{"formula": "RbAcNb2O7", "sg": "P4/mmm", "xc": "r²SCAN", "calculated minimum direct energy gap [eV]": 2.30, "bandgap calculated with spin–orbit coupling (SOC) [eV]": 1.97}